Simulation summary

We ran r2SCAN on Pd4GeSe8 (R-3m) and found that its bare Drude plasma energy is 3.26 eV, its energy of the lowest-lying plasmon is 18.64 eV, its −ε1/ε2 at 633 nm is 0.17, its solar absorptance of an opaque sample is 44 %, its visible transmittance T_vis at a film thickness of 10 nm is 24 % and its bandwidth of hyperbolic dispersion is 0.00 eV.
When hexagonal AuPdMg (P6_3/mmc) is calculated with r2SCAN, the bare Drude plasma energy is 7.04 eV, the minimum unscreened plasma energy over polarizations is 6.08 eV, the −ε1/ε2 at 633 nm is 0.68, the solar absorptance of an opaque sample is 27 %, the visible transmittance T_vis at a film thickness of 10 nm is 34 % and the bandwidth of hyperbolic dispersion is 0.00 eV.
When La2Pd4AuAs3 (P-4m2) is calculated with r2SCAN, the bare Drude plasma energy is 3.57 eV, the minimum unscreened plasma energy over polarizations is 2.21 eV, the energy of the lowest-lying plasmon is 12.73 eV, the solar absorptance of an opaque sample is 48 %, the visible transmittance T_vis at a film thickness of 10 nm is 32 % and the bandwidth of hyperbolic dispersion is 0.00 eV.
We ran r2SCAN on tetragonal AlAu4Ag2Ba2 (I4/mmm) and found that its bare Drude plasma energy is 4.89 eV, its minimum unscreened plasma energy over polarizations is 3.92 eV, its energy of the lowest-lying plasmon is 10.18 eV, its −ε1/ε2 at 633 nm is 0.55, its solar absorptance of an opaque sample is 38 % and its visible transmittance T_vis at a film thickness of 10 nm is 36 %.
When monoclinic WTa2Se6 (C2/m) is calculated with r2SCAN+rVV10, the bare Drude plasma energy is 1.71 eV, the minimum unscreened plasma energy over polarizations is 0.90 eV, the energy of the lowest-lying plasmon is 21.16 eV, the solar absorptance of an opaque sample is 63 %, the visible transmittance T_vis at a film thickness of 10 nm is 35 % and the bandwidth of hyperbolic dispersion is 0.00 eV.
We ran r2SCAN on ScRh6P4 (P-6) and found that its bare Drude plasma energy is 2.05 eV, its minimum unscreened plasma energy over polarizations is 1.46 eV, its energy of the lowest-lying plasmon is 22.67 eV, its solar absorptance of an opaque sample is 49 %, its visible transmittance T_vis at a film thickness of 10 nm is 21 % and its bandwidth of hyperbolic dispersion is 0.00 eV.
When CaPdBi2 (P4/nmm) is calculated with r2SCAN+rVV10, the bare Drude plasma energy is 4.94 eV, the minimum unscreened plasma energy over polarizations is 2.39 eV, the energy of the lowest-lying plasmon is 13.41 eV, the −ε1/ε2 at 633 nm is 1.4, the solar absorptance of an opaque sample is 30 % and the visible transmittance T_vis at a film thickness of 10 nm is 45 %.
We ran r2SCAN on tetragonal Al5Pd4Ru (P4/mmm) and found that its bare Drude plasma energy is 6.03 eV, its minimum unscreened plasma energy over polarizations is 4.61 eV, its energy of the lowest-lying plasmon is 18.70 eV, its −ε1/ε2 at 633 nm is 1.0, its solar absorptance of an opaque sample is 34 % and its visible transmittance T_vis at a film thickness of 10 nm is 51 %.
We ran r2SCAN on orthorhombic GaZn5Sc6 (Cmmm) and found that its bare Drude plasma energy is 3.78 eV, its minimum unscreened plasma energy over polarizations is 3.61 eV, its energy of the lowest-lying plasmon is 13.54 eV, its solar absorptance of an opaque sample is 48 %, its visible transmittance T_vis at a film thickness of 10 nm is 27 % and its bandwidth of hyperbolic dispersion is 0.00 eV.
We ran r2SCAN on tetragonal Zn2CuPtMg2Sc2 (P-4m2) and found that its bare Drude plasma energy is 5.20 eV, its minimum unscreened plasma energy over polarizations is 5.13 eV, its energy of the lowest-lying plasmon is 12.99 eV, its −ε1/ε2 at 633 nm is 0.76, its solar absorptance of an opaque sample is 35 % and its visible transmittance T_vis at a film thickness of 10 nm is 47 %.
When La2O3-type U2N3 is calculated with r2SCAN, the bare Drude plasma energy is 1.23 eV, the minimum unscreened plasma energy over polarizations is 1.16 eV, the energy of the lowest-lying plasmon is 14.91 eV, the solar absorptance of an opaque sample is 64 %, the visible transmittance T_vis at a film thickness of 10 nm is 50 % and the bandwidth of hyperbolic dispersion is 0.00 eV.
When La6MgZn5 (Immm) is calculated with r2SCAN, the bare Drude plasma energy is 3.42 eV, the minimum unscreened plasma energy over polarizations is 3.18 eV, the energy of the lowest-lying plasmon is 11.54 eV, the −ε1/ε2 at 633 nm is 0.19, the solar absorptance of an opaque sample is 37 % and the visible transmittance T_vis at a film thickness of 10 nm is 21 %.
When monoclinic Al2Ga5Mg4 (P2/m) is calculated with r2SCAN, the bare Drude plasma energy is 7.94 eV, the minimum unscreened plasma energy over polarizations is 7.43 eV, the energy of the lowest-lying plasmon is 13.65 eV, the −ε1/ε2 at 633 nm is 1.9, the solar absorptance of an opaque sample is 14 % and the visible transmittance T_vis at a film thickness of 10 nm is 15 %.
When orthorhombic Pt2PdLa2 (Immm) is calculated with r2SCAN, the bare Drude plasma energy is 4.26 eV, the minimum unscreened plasma energy over polarizations is 3.63 eV, the energy of the lowest-lying plasmon is 10.90 eV, the solar absorptance of an opaque sample is 48 %, the visible transmittance T_vis at a film thickness of 10 nm is 32 % and the bandwidth of hyperbolic dispersion is 0.00 eV.
When monoclinic Zn3AgBa2 (Cm) is calculated with r2SCAN, the bare Drude plasma energy is 3.58 eV, the minimum unscreened plasma energy over polarizations is 3.34 eV, the energy of the lowest-lying plasmon is 9.91 eV, the −ε1/ε2 at 633 nm is 0.15, the solar absorptance of an opaque sample is 37 % and the visible transmittance T_vis at a film thickness of 10 nm is 26 %.
When beta′-CdAg is calculated with r2SCAN, the bare Drude plasma energy is 9.31 eV, the energy of the lowest-lying plasmon is 6.94 eV, the −ε1/ε2 at 633 nm is 0.64, the solar absorptance of an opaque sample is 18 %, the visible transmittance T_vis at a film thickness of 10 nm is 30 % and the average interband ε₂ between 800 and 2500 nm is 0.25.
We ran r2SCAN on hexagonal Co4SmB (P6/mmm) and found that its bare Drude plasma energy is 3.14 eV, its minimum unscreened plasma energy over polarizations is 2.69 eV, its energy of the lowest-lying plasmon is 15.27 eV, its −ε1/ε2 at 633 nm is 0.20, its solar absorptance of an opaque sample is 39 % and its visible transmittance T_vis at a film thickness of 10 nm is 21 %.
We ran r2SCAN on rhombohedral ordered PdGa0.25Al0.75 (R-3m) and found that its bare Drude plasma energy is 8.04 eV, its minimum unscreened plasma energy over polarizations is 7.95 eV, its energy of the lowest-lying plasmon is 18.16 eV, its −ε1/ε2 at 633 nm is 3.8, its solar absorptance of an opaque sample is 26 % and its visible transmittance T_vis at a film thickness of 10 nm is 69 %.
When hexagonal InZnDy (P6_3/mmc) is calculated with r2SCAN, the bare Drude plasma energy is 3.98 eV, the minimum unscreened plasma energy over polarizations is 3.05 eV, the energy of the lowest-lying plasmon is 12.87 eV, the −ε1/ε2 at 633 nm is 0.12, the solar absorptance of an opaque sample is 45 % and the visible transmittance T_vis at a film thickness of 10 nm is 37 %.
We ran r2SCAN on trigonal Pd4Mg3Y2 (P-3m1) and found that its bare Drude plasma energy is 5.22 eV, its minimum unscreened plasma energy over polarizations is 4.98 eV, its energy of the lowest-lying plasmon is 11.58 eV, its −ε1/ε2 at 633 nm is 0.75, its solar absorptance of an opaque sample is 33 % and its visible transmittance T_vis at a film thickness of 10 nm is 45 %.
We ran r2SCAN+rVV10 on rhombohedral PdMnTe2 (R3m) and found that its bare Drude plasma energy is 3.47 eV, its minimum unscreened plasma energy over polarizations is 2.38 eV, its energy of the lowest-lying plasmon is 15.42 eV, its solar absorptance of an opaque sample is 54 %, its visible transmittance T_vis at a film thickness of 10 nm is 54 % and its bandwidth of hyperbolic dispersion is 0.00 eV.
When rhombohedral CuNi8Hf3 (R3m) is calculated with r2SCAN, the bare Drude plasma energy is 2.47 eV, the minimum unscreened plasma energy over polarizations is 2.15 eV, the energy of the lowest-lying plasmon is 16.03 eV, the −ε1/ε2 at 633 nm is 0.36, the solar absorptance of an opaque sample is 36 % and the visible transmittance T_vis at a film thickness of 10 nm is 20 %.
We ran r2SCAN on monoclinic NbTi2Sc3N6 (C2/m) and found that its bare Drude plasma energy is 5.26 eV, its minimum unscreened plasma energy over polarizations is 4.96 eV, its energy of the lowest-lying plasmon is 13.76 eV, its −ε1/ε2 at 633 nm is 1.2, its solar absorptance of an opaque sample is 39 % and its visible transmittance T_vis at a film thickness of 10 nm is 68 %.
When tetragonal Al2AgCu2 (P4/mbm) is calculated with r2SCAN, the bare Drude plasma energy is 5.67 eV, the minimum unscreened plasma energy over polarizations is 5.42 eV, the energy of the lowest-lying plasmon is 15.71 eV, the −ε1/ε2 at 633 nm is 0.52, the solar absorptance of an opaque sample is 29 % and the visible transmittance T_vis at a film thickness of 10 nm is 12 %.